Calculated properties

ScZr2Fe in Pnma, #62 | SCAN+rVV10 (remark: doubtful: it includes the strain energy of another functional's geometry) | formation enthalpy: 0.0 eV per atom
Ag4Cu in C2/c | DFT-LDA (remark: doubtful: it includes the strain energy of another functional's geometry) | formation enthalpy: 0.1 eV per atom
monazite-type BiPO4 in P21/c, #14 | DFT (PBEsol) | formation enthalpy: -2.0 eV per atom [experimental value: formation enthalpy = -1173 kJ/mol (monoclinic)]
CaIrO3 in Cmcm | DFT (PBEsol) (remark: doubtful) | formation enthalpy: -1.8 eV per atom
Cs2CuAuCl6 in I4/mmm, #139 | DFT (PBEsol) | formation enthalpy: -1.2 eV per atom
MgSnBi2 in I-42d, #122 | DFT (PBEsol) | formation enthalpy: 0.0 eV per atom
K2In2I5Br in P1, #1 | HSE06 hybrid DFT | formation enthalpy: -1.1 eV per atom
BaIrNiCu in R3m, #160 | rMS-RPBEl (remark: doubtful: it includes the strain energy of another functional's geometry) | formation enthalpy: 0.0 eV per atom
In3Ga5Se4S4 in Pm, #6, two-dimensional crystal, number of layers: 1 | r2SCAN meta-GGA (remark: doubtful: it includes the strain energy of another functional's geometry) | formation enthalpy: -0.7 eV per atom
Y6Ga2O in Fm-3m, #225 | SevenNet-l3i5 (machine-learned potential) | formation enthalpy: -0.9 eV per atom
ZnGeO3 ilmenite | SevenNet-0 (machine-learned potential) | formation enthalpy: -1.6 eV per atom
Zr2Si in P-62m, #189 | HSE06 hybrid DFT | formation enthalpy: -0.8 eV per atom [experimental value: Zr2Si (tetragonal, I4/mcm): formation enthalpy = -208.5 kJ/mol]
RuCo2NiPtAl5 in Amm2, #38 | HSE06 hybrid DFT (remark: doubtful: it includes the strain energy of another functional's geometry) | formation enthalpy: -0.7 eV per atom
Nb6Ni7 in R-3m, #166 | vdW-DF2 (remark: doubtful: it includes the strain energy of another functional's geometry) | formation enthalpy: -0.1 eV per atom
VNi3 in Pmmn, #59 | DFT-LDA (remark: doubtful: it includes the strain energy of another functional's geometry) | formation enthalpy: -0.3 eV per atom
Co8Cu in I4/mmm, #139 | BEEF-vdW (remark: doubtful: it includes the strain energy of another functional's geometry) | formation enthalpy: 0.1 eV per atom
Pd3Cu5 in Cmmm | OFR2 (remark: doubtful: it includes the strain energy of another functional's geometry) | formation enthalpy: -0.1 eV per atom
YCuAl in P-62m, #189 | DFT (PBEsol) | formation enthalpy: -0.5 eV per atom
Mg4MoW3N8 in Imm2, #44 | OFR2 (remark: doubtful: it includes the strain energy of another functional's geometry) | formation enthalpy: -1.1 eV per atom
TiIr2In in P4/mmm, #123 | optB86b-vdW (remark: doubtful: it includes the strain energy of another functional's geometry) | formation enthalpy: -0.6 eV per atom
Sc4IrNi2 in R-3m, #166 | DFT (PBEsol) | formation enthalpy: -0.6 eV per atom
PtSbSe in P213, #198 | SOGGA (remark: doubtful: it includes the strain energy of another functional's geometry) | formation enthalpy: -0.4 eV per atom
Nb3B4 in Immm | PET-OMat-S (machine-learned potential) | formation enthalpy: -0.8 eV per atom
Cs4Sn3PbBr12 in I4/m, #87 | DFT (PBEsol) | formation enthalpy: -1.4 eV per atom